proton dissociation step [FeCl(H2O)5]^2+ <=> [FeCl(OH)(H2O)4]^+ + H^+ in water by LC-ωPBE-D3(BJ)/SMD//B3LYP-D4 with no outer waters and a literature proton hydration energy (remark: the same calculation in ωB97M-V/SMD missed its lab check; the method's mean absolute error on like measurements is 4.1 log units) → acid dissociation constant (pKa) at 25 °C -2.4
aqueous deprotonation reaction [V(OH)2(H2O)4]⁺ → [V(OH)3(H2O)3] + H⁺ by ωB97M-V/SMD//B3LYP-D4 with no outer waters and a literature proton hydration energy (remark: this method missed its lab check; the method's mean absolute error on like measurements is 4.1 log units) → acid dissociation constant (pKa) at 25 °C 6.7, standard reaction Gibbs energy at 25 °C 38.4 kJ mol⁻¹
dissociation of protonated CH2N4 in water (CH3N4⁺ ⇌ CH2N4 + H⁺), ligand, in any protonation state: tetrazolate by r²SCAN-D4/SMD//B3LYP-D4 with no outer waters and a literature proton hydration energy (remark: the same calculation in ωB97M-V/SMD missed its lab check; the method's mean absolute error on like measurements is 3.4 log units) → acid dissociation constant (pKa) at 25 °C -6.3
formation of neutral [Cu(OH)3(H2O)] plus H2O and H⁺ from the [CuO(H2O)4]⁺ cation in water by ωB97M-V/SMD//B3LYP-D4 with no outer waters and a literature proton hydration energy (remark: this method missed its lab check; the method's mean absolute error on like measurements is 4.1 log units) → acid dissociation constant (pKa) at 25 °C 2.2, standard reaction Gibbs energy at 25 °C 12.6 kJ mol⁻¹